DFT results

| Compound | System | Theory | Remark | Energy relative to the bulk β (C2/m) phase and free H2O at 0 K [meV per cation] | Energy of the crystal that it was cut from relative to the bulk β (C2/m) phase [meV per cation] |
|---|---|---|---|---|---|
| freestanding corundum-type Ga₂O₃ (α phase, R3̄c) nanosheet with (0001) faces and a thickness of 6 cation layers | top and bottom surfaces each with 1 H₂O added per 22 Å², Miller indices of the 5.0 × 5.0 × 13.4 Å cell | one-shot HSE06 on r2SCAN+rVV10 orbitals and geometries | not checked against measurements | 129.5 | 72.4 |